Simulation summary

vacancy on the C site near the SiO₂-on-4H-SiC(11̄00) interface, in 4H-SiC, 5.6 Å from interface 1, site coordinated by 4 Si by HISS (remark: one site in one model; shallow levels aren't counted) → stable charge state at the CBM of 4H-SiC -2 e